Nb in Cccm, (001) surface, 14.4 Å film
functional: PET-OMat-S (machine-learned potential)
surface energy γ: 1.81 J/m^2
experiment: Nb (Im-3m): mean surface energy 2.1 J/m² (high temperature, printed temperature unit doubtful)

TiIrCoAl(110) surface in P4mm, 8.5 Å thick
functional: DFT (PBEsol)
surface energy γ: 1.88 J/m^2

TiMoN2(10-10) surface in P-3m1, 7.4 Å thick
functional: DFT (PBEsol)
surface energy γ: 2.32 J/m^2

CoCrP2 in P21/m, (001) surface, 5.8 Å film
functional: DFT-LDA
remark: doubtful: it includes the strain energy of another functional's geometry
surface energy γ: 2.59 J/m^2

Pt5Al in P-62m, (10-10) surface, 8.3 Å film
functional: MEAM (force field)
surface energy γ: 2.18 J/m^2

La2Ta2O5Se2(101) surface in I4/mmm, 4.0 Å thick
functional: DFT (PBEsol)
surface energy γ: 0.81 J/m^2

Pb4CdS3Se2(100) surface in I4mm, 6.3 Å thick
functional: WC
remark: doubtful: it includes the strain energy of another functional's geometry
surface energy γ: 0.57 J/m^2

Hf4CN in I41md, (100) surface, 3.8 Å film
functional: PET-OMat-S (machine-learned potential)
surface energy γ: 2.08 J/m^2

LaAu3Al3(100) surface in Pmmn, 8.8 Å thick
functional: HSE12
remark: doubtful: it includes the strain energy of another functional's geometry
surface energy γ: 1.19 J/m^2

RhPt2Bi4(001) surface in C2/m, 18.2 Å thick
functional: PET-MAD-S 1.6 (machine-learned potential)
surface energy γ: 1.09 J/m^2

KSnBr3(100) surface in Cmcm, 8.6 Å thick
functional: DFT-LDA
remark: doubtful: it includes the strain energy of another functional's geometry
surface energy γ: 0.27 J/m^2

Ag2S3(010) surface in Fdd2, 12.3 Å thick
functional: vdW-DF2
surface energy γ: 0.22 J/m^2

Nb3VGa2C2(11-20) surface in P3m1, 7.7 Å thick
functional: MACE-MPA-0 (machine-learned potential)
surface energy γ: 2.19 J/m^2

Mn5Ni(10-10) surface in P-62m, 14.8 Å thick
functional: DFT (PBEsol)
remark: doubtful
surface energy γ: 3.28 J/m^2

AuBiTe(001) surface in P213, 10.3 Å thick
functional: PET-OMat-S (machine-learned potential)
surface energy γ: 0.20 J/m^2

Nb5Cr4Fe(110) surface in P4/mmm, 6.5 Å thick
functional: DFT (PBEsol)
surface energy γ: 2.84 J/m^2